First-principles data

DFT-r2SCAN run on wurtzite GaN with Cr on 4.17% of the cation sites, stress-free, one quasi-random Ga46Cr2N48 cell (remark: not checked against measurements; the gap is narrow, which makes responses unsure) finished: open-circuit longitudinal sound velocity along the c axis = 8.02 km s⁻¹
DFT (LDA) run on wurtzite ZnO with Na on 8.33% of the cation sites and compensating vacancies on 4.17% of the O sites, stress-free, one quasi-random Zn44Na4O46 cell (remark: not checked against measurements) finished: open-circuit longitudinal sound velocity along the c axis = 6.09 km s⁻¹
DFT (LDA) run on wurtzite GaN with Li on 8.33% of the cation sites and Zr on 16.7% of the cation sites, stress-free, one quasi-random Ga36Zr8Li4N48 cell (remark: not checked against measurements) finished: open-circuit longitudinal sound velocity along the c axis = 6.84 km s⁻¹
DFT-PBEsol run on Sr/Hf co-substituted wurtzite AlN with cation-site fractions of 12.5% Sr and 12.5% Hf, fully relaxed Al36Sr6Hf6N48 supercell, one special quasi-random structure finished: open-circuit longitudinal sound velocity along the c axis = 7.48 km s⁻¹
DFT-r2SCAN run on magnesium-doped wurtzite ZnS (33.3% of cation sites), fully relaxed Zn32Mg16S48 supercell, one special quasi-random structure (remark: not checked against measurements) finished: open-circuit longitudinal sound velocity along the c axis = 6.14 km s⁻¹
DFT-PBEsol run on Sr/Ti co-substituted wurtzite GaN with cation-site fractions of 25% Sr and 25% Ti, fully relaxed Ga24Sr12Ti12N48 supercell, one special quasi-random structure (remark: not checked against measurements) finished: open-circuit longitudinal sound velocity along the c axis = 6.22 km s⁻¹
DFT-PBEsol run on wurtzite GaN with Zn on 12.5% of the cation sites and Ge on 12.5% of the cation sites, stress-free, one quasi-random Ga36Zn6Ge6N48 cell (remark: not checked against measurements) finished: open-circuit longitudinal sound velocity along the c axis = 7.76 km s⁻¹